Simulation summary

| Compound | System | Functional | Remark | Reaction energy at infinite separation of the adsorbed species [eV] |
|---|---|---|---|---|
| N₂O* → N₂* + O* on Ru(0001) with 3.1 Me-amd per nm² | 1.59 nm² cell, Me-amd: N,N'-dimethylacetamidinate | optB88-vdW//rev-vdW-DF2 | not checked against measurements | -2.97 |
| reaction CH₃CH₂OH* → CH₃CHOH* + H* on Rh(111) precovered with 1.3 hfac per nm² | 1.57 nm² cell, hfac: hexafluoroacetylacetonate | optB88-vdW//rev-vdW-DF2 | not checked against measurements | 0.13 |